DFT results

We ran HSE06 hybrid DFT on Cu on the La site in hexagonal lanthanum(III) oxide in P-3m1, No. 164 (charge +2, spin 1, about C1 symmetry, nucleus: La with 7 O at 2.29 to 2.69 Å, 2.67 Å from the atom with the most spin) (remark: a lower, rearranged state exists; the isotropic part lacks core polarization) and found that its ¹³⁹La A-tensor principal component (smallest in magnitude) is -19.9 MHz, its middle eigenvalue of the ¹³⁹La hyperfine interaction tensor (ordered by absolute value) is -20.0 MHz and its largest-magnitude principal value of the ¹³⁹La hyperfine tensor is 28.0 MHz.